First-principles data

r2SCAN on r2SCAN+rVV10 geometries run on bare Ru(0001) slab, surface Ru atom (bonded to 9 Ru, and to 2 C and Pt of the adsorbate; 0.2 Å above the adsorbate-free surface's top heavy atom) beside intact adsorbed Pt(MeCp)Me3, coverage = 0.99/nm2 (remark: partly dissociated, with a bond stretched by over 18%; at best metastable, as a reacted form is lower) finished: Bader charge on Ru in the ground state = 0.12 e, Bader charge on core-ionised Ru, counting the hole's positive charge = -0.17 e